formula & space group & functional & remark & energy above competing phases [meV/atom] \\
\hline
HfIn2S3 & P21/m, No. 11 & r2SCAN & with spin-orbit coupling & 32 \\
BiHgSb & R3m, No. 160 & r2SCAN+rVV10 & with spin-orbit coupling & 95 \\